PBEsol on r2SCAN+rVV10 geometries run on free-standing HfO2 slab (parent phase: monoclinic P21/c, orientation: (111), cation layers: 5), each surface carrying 1 added NH3 per 49 Å² (remark: not checked against measurements) finished: surface energy (mean of both faces, relative to the crystal and free NH3 at 0 K) = 0.90 J/m2, energy relative to the bulk monoclinic (P21/c) phase and free NH3 at 0 K = 271.6 meV per cation, energy change from the bare film (per NH3 taken up, negative if favorable) = -1.534 eV
r2SCAN on r2SCAN+rVV10 geometries run on free-standing Hf0.5Zr0.5O2 slab (parent phase: monoclinic P21/c, orientation: (-111), cation layers: 3), Hf and Zr on alternate atomic planes, top and bottom surfaces each with 4 × (2 F in place of one O) per 44 Å² cell (remark: not checked against measurements) finished: surface energy (mean of both faces, relative to the crystal and free HF and H2O at 0 K) = -1.23 J/m2, energy relative to the bulk monoclinic (P21/c) phase and free HF and H2O at 0 K = -563.0 meV per cation, energy change from the bare film (per O replaced by 2 F, taking up HF and giving off H2O, negative if favorable) = -1.667 eV, magnitude of the difference between its faces' vacuum levels = 0.02 eV
one-shot HSE06 on r2SCAN+rVV10 orbitals and geometries run on slab model of the orthorhombic Pca21 ZrO2 (100) surface (free-standing, 6 cation layers), polar c direction, ε_∥ = +3% (biaxial), both faces bare (remark: not checked against measurements; it may have no barrier to the lower form; only metastable) finished: surface energy (mean of both faces, relative to the equally strained crystal) = 1.46 J/m2, energy relative to the bulk monoclinic (P21/c) phase without strain = 567.8 meV per cation